Hf at the Cu(111)/α-quartz SiO2(0001) coincidence interface with O-terminated SiO2 (interfacial solute density of one atom per 0.66 nm², 4:1 surface cells in coincidence at 0°, SiO2 side strained by 2.8% and 2.8%) was studied in DFT-r2SCAN (remark: not checked against measurements; an idealized interface, with no sites tried inside the SiO2; may depend strongly on the coverage; the conductor would break within itself first; the bare oxygen-rich face may have a lower form), where its surface segregation energy E_seg^surf relative to substitution in bulk Cu, solute on the Cu fracture surface (negative if bound) equals -0.59 eV.
Within DFT-r2SCAN, Re at the coincidence heterointerface of Cu(111) on Si-terminated 3C-SiC(111) (interfacial solute density of one atom per 0.72 nm², 13:9 surface cells in coincidence at 13.9°, SiC side strained by -1.4% and -1.4%) (remark: not checked against measurements; an idealized interface, with no sites tried inside the SiC; the conductor would break within itself first; includes a transfer of charge that parted faces wouldn't have) is found to have a ΔE_seg (free surface) for a solute moving from a bulk Cu substitutional site onto the SiC fracture surface, negative if bound of -0.06 eV.